| Crystal | Case | Theory | Minimum WBI(Sc–O, ligand) | Greatest Sc–O bond order (Wiberg) to the ligand | WBI_min(Sc–OH2) | Greatest Sc–O_w Wiberg index among the water ligands |
|---|---|---|---|---|---|---|
| aqueous [Sc(H3SiO4)2(H2O)4]⁺ | octahedral, singlet, ligand bound by 2 O, protonated at O ×6; ligand, in any protonation state: silicate | ωB97M-V/SMD//B3LYP-D4 with no outer waters | 0.69 | 0.70 | 0.29 | 0.34 |